Crystal	Space group	System	Method	Remark	Result
SnCoGe (110) surface	F-43m	6.2 Å film	DFT-PBEsol	doubtful: the k-mesh, or the interpolation on it, may be too coarse	DOS within ~0.2 eV of EF 0.754 states/eV per atom
TiPdTe4	P-3m1	Sn_Ti defect, 1 in 4	r²SCAN+rVV10	-	lattice constant a 4.026 Å; lattice parameter c 11.54 Å; average distance from the dopant site to its 6 nearest neighbors 2.952 Å; relative variation of the volume per atom 1.818 %
RbAg3Te2	P-1	Mn_Ag defect (next to 7 Ag and 3 Te), 1 in 18	DFT-r2SCAN	doubtful: the moment doesn't fit the electron count, so bands are partly filled on this k-mesh	net spin magnetic moment per cell 4.25 μB; maximum spin magnetic moment on a single atom 4.189 μB
TaRu	Cmmm	-	r²SCAN+rVV10	doubtful: it includes the strain energy of another functional's geometry	heat of formation -0.36 eV per atom